DFT results

When RTA (RTA) is calculated with HSE06, the calculated energy gap is 4.84 eV.

We ran r²SCAN on Sr$_{2}$CaTi$_{3}$O$_{9}$ in P4/mmm, No. 123 and found that its electronic band gap at the r2SCAN level without SOC is 2.28 eV.

We ran r²SCAN on ErCuGe in P63mc and found that its mean imaginary part of the interband dielectric function from 800 to 2500 nm is 11.

When Ni21Ga2B6 in Fm-3m is calculated with r²SCAN + SOC, the magnetic polarization J (spin only) is 0.08 T.

We ran r²SCAN on Sc3Ni2CuZn3 in P-62m and found that its unscreened Drude ħω_p is 4.51 eV, its lowest bare plasma energy over all polarisations is 3.90 eV, its energy of the lowest plasmon mode is 13.40 eV, its −Re(ε)/Im(ε) at a wavelength of 633 nm is 0.03, its percentage of solar radiation absorbed by an opaque slab is 36 % and its visible light transmission (VLT) through a 10 nm film is 23 %.

When FrLaNb$_{2}$O$_{7}$ in P4/mmm, No. 123 is calculated with r²SCAN, the m$_{e}$* is 0.57 mₑ.

We ran r²SCAN on Na$_{3}$Am$_{2}$(BO$_{3}$)$_{3}$ in Amm2, No. 38 and found that its electron m* (∥ a) is 4.1 mₑ.

When Sc$_{2}$RuZnC in P4/mmm, No. 123 is calculated with r²SCAN, the Sc 3d partial density of states at the Fermi level per eV per Sc atom is 0.32, the Ru 4d partial density of states at the Fermi level per eV per Ru atom is 0.27, the Zn 3d partial density of states at the Fermi level per eV per Zn atom is 0.005 and the C 2p partial density of states at the Fermi level per eV per C atom is 0.058.

When La$_{2}$GeSe in P4/mmm, No. 123 is calculated with r²SCAN+rVV10, the germanium 4p band centre (filled states only, Fermi level at zero) is -1.17 eV, the n(Se 4p) per atom summed over filled states is 4.5 and the selenium 4p band centre (filled states only, Fermi level at zero) is -3.80 eV.

We ran r²SCAN+rVV10 on CaLa$_{2}$Te$_{4}$ in P2/m, No. 10 and found that its VB1–VB2 splitting is 0.02 eV.

When Mn$_{2}$Fe$_{4}$Ge$_{2}$C in Fmmm, No. 69 is calculated with r²SCAN, the Bader partial charge averaged over Mn sites is 0.62 e, the Bader partial charge averaged over Fe sites is 0.31 e, the Bader partial charge averaged over Ge sites is -0.52 e and the Bader partial charge averaged over C sites is -1.44 e.

When Y$_{3}$Ru$_{2}$Pt in P4/mmm, No. 123 is calculated with r²SCAN, the bulk elastic modulus is 121 GPa.

When AgSbSiO$_{5}$ in Pnna, No. 52 is calculated with r²SCAN, the bulk elastic modulus is 98 GPa.

When Ca$_{2}$RhIrO$_{6}$ in C2/m, No. 12 is calculated with r²SCAN, the n(Rh 4d) per atom summed over filled states is 7.1, the rhodium 4d band centre (filled states only, Fermi level at zero) is -3.13 eV, the n(Ir 5d) per atom summed over filled states is 6.6, the iridium 5d band centre (filled states only, Fermi level at zero) is -3.90 eV, the n(O 2p) per atom summed over filled states is 5.0 and the oxygen 2p band centre (filled states only, Fermi level at zero) is -4.04 eV.

We ran r²SCAN on HfMnCo$_{4}$ in F-43m, No. 216 and found that its Hf 5d partial density of states at the Fermi level per eV per Hf atom is 0.57, its Mn 3d partial density of states at the Fermi level per eV per Mn atom is 0.36 and its Co 3d partial density of states at the Fermi level per eV per Co atom is 1.23.

We ran r²SCAN shifted to the HSE06 gap on magnesium boronitride in P6$_{3}$/m, No. 176 and found that its long-wavelength limit of the optical refractive index n$_{∞}$ is 2.13, its ε$_{∞}$ is 4.55, its index of refraction at 589 nm is 2.21, its long-wavelength refractive-index anisotropy is 0.206, its Δn at 589 nm is 0.243 and its Abbe number is 20.